First-principles data

The ligand transfer F* + AlCl(CH3)2 → Cl* + AlF(CH3)2, which hands Cl to a top Al atom (originally bonded to 5 F) on a-AlF<sub>3</sub> (1.39 nm² cell) was studied in r²SCAN+rVV10 (remark: one site of one small amorphous model), where its Cl-Al separation at the saddle point (bond formed in the reaction) equals 2.20 Å, its Al-F separation at the saddle point (bond formed in the reaction) equals 1.79 Å, its Al-Cl separation at the saddle point (bond broken in the reaction) equals 2.79 Å, its F-Al separation at the saddle point (bond broken in the reaction) equals 1.88 Å and its lower-bound estimate of the imaginary harmonic frequency at the transition state equals 117 1/cm.